Computed values

Calculations on copper on the aluminum sublattice at the As-core 30° Shockley partial dislocation in AlAs (aluminum arsenide) (F-43m) (Burgers vector 1/6⟨112⟩, line along ⟨110⟩, glide plane (111), core structure: glide set, with its core atoms paired along the line, one defect per 16.1 Å of line) with HSE06 on r2SCAN geometries (remark: the same calculation in r2SCAN missed its lab check in Si; includes the potential of a charged line, which depends on the cell) yield a binding energy to the dislocation (positive if they attract, Fermi level 0.68 eV above the valence band) of 0.94 eV and a binding energy to the dislocation (positive if they attract, Fermi level 1.34 eV above the valence band) of 0.77 eV.
With PBEsol + Landauer transport, we obtain for Ag at a (10-13)[1-210] STGB in hcp Ru (taking the place of ruthenium atoms, 4.5 solute atoms per square nanometre) (remark: the same calculation in r2SCAN missed its lab check on pure metals' clean boundaries; may not be converged) a specific resistance added to the clean boundary's of 0.197 fΩ m², a specific resistance of 0.517 fΩ m², a mean electron reflection probability of 47.4 % and a Landauer conductance per area of 0.9182 ×10¹⁵ S/m².